| formula | case | functional | remark | Bader charge of Kr [e] | largest displacement of an atom of the glass [Å] | strain energy of the glass [eV] |
|---|---|---|---|---|---|---|
| TiSi₂O₆ (amorphous) | one Kr atom, at one cell's bottleneck, in a ring of 1 Ti, 7 Si and 8 O atoms, centred 1.77 Å from the nearest atom of the undisturbed glass, closest contact Kr to O 2.76 Å, at the transition state | r²SCAN+rVV10 | a learned potential made the glass | 0.02 | 1.15 | 0.86 |
| Zr₂Al₂O₇ (amorphous) | one Kr atom, at one cell's lowest site, centred 1.96 Å from the nearest atom of the undisturbed glass, closest contact Kr to O 2.68 Å, at rest | r²SCAN+rVV10 | a learned potential made the glass; bonds of the glass change | -0.01 | 0.85 | 0.78 |